First-principles data

Calculations on C on O's site near the interface of amorphous Al2O3 on β-Ga2O3(-201) (0.8 Å into the β-Ga2O3 from interface 1) with HISS (remark: one site in one model; the same calculation in HSE06 missed its lab check) yield an ε(0/-1) − E_VBM(β-Ga2O3) of 4.35 eV. With HISS, we obtain for a missing O atom near the interface of noncrystalline SiO2 with the β-Ga2O3(-201) surface (site 2.9 Å inside β-Ga2O3, measured from interface 1, coordinated by 4 Ga) (remark: one site in one model; a metastable level in HSE06; the same calculation in HSE06 missed its lab check) an ε(+1/0) − E_VBM(β-Ga2O3) of 3.17 eV and an ε(0/-1) − E_VBM(β-Ga2O3) of 5.06 eV.